Simulation summary

rev-vdW-DF2 predicts that MoO2I(ads) → MoOI(ads) + O(ads) on the Mo(110) surface (remark: this method missed its lab check; a bond is so stretched that an adsorbate may be little more than its pieces; the saddle has no imaginary mode on a rigid slab; an earlier saddle may be higher) has an Ea from the adsorbed reactant of 0.28 eV.
optB88-vdW//rev-vdW-DF2 gives the reaction CH3C(CH)OH* → CH3C(C)OH* + H* on Ru(0001) (remark: the same calculation in rev-vdW-DF2 missed its lab check) an Ea from the adsorbed reactant of 0.24 eV.
RPBE//rev-vdW-DF2 gives BF3(ads) → BF2(ads) + F(ads) on the Rh(211) surface (remark: the reactant is unbound in this method, so this means little) an Ea from the adsorbed reactant of 0.94 eV.
r2SCAN+rVV10//rev-vdW-DF2 gives the reaction cyclo[C(CH3)(O)CHCHCHCH]* → (MeCp)* + O* on Ir(211) (remark: the same calculation in rev-vdW-DF2 missed its lab check) an Ea from the adsorbed reactant of 1.16 eV.
rev-vdW-DF2 predicts that loss of one H atom from adsorbed CH2CHCHC to the surface, forming CHCHCHC* and H*, on Al-terminated CuAl2(001) (θ phase) (remark: this method missed its lab check) has an Ea from the adsorbed reactant of 1.37 eV.
RPBE//rev-vdW-DF2 gives the conversion of adsorbed cyclo[CCHCHCHCH] into adsorbed CHCHCHCCH on the Si-terminated (011) face of IrSi (axis order b < a < c) (remark: the barrier may be too low, as DFT didn't follow the whole path) an Ea from the adsorbed reactant of 1.04 eV.
RPBE//rev-vdW-DF2 gives the reaction cyclo[CH(SiCl)CHCHCHCH]* → cyclo[CH(Si)CHCHCHCH]* + Cl* on Mo/Si-terminated tetragonal MoSi2(110) (remark: the saddle is mainly another motion than the bond's breaking) an Ea from the adsorbed reactant of 0.49 eV.
r2SCAN+rVV10//rev-vdW-DF2 predicts that the reaction SiBrI3* → SiI3* + Br* on Si-terminated TaSi2(10-12) (remark: the same calculation in rev-vdW-DF2 missed its lab check; further bonds break past the saddle) has an Ea from the adsorbed reactant of 0.18 eV and a transition-state energy relative to the gas-phase reactant of -0.54 eV.
rev-vdW-DF2 predicts that the reaction NO* → N* + O* on Si-terminated tetragonal WSi2(112) (remark: this method missed its lab check; the surface itself rearranges) has an Ea from the adsorbed reactant of 0.19 eV.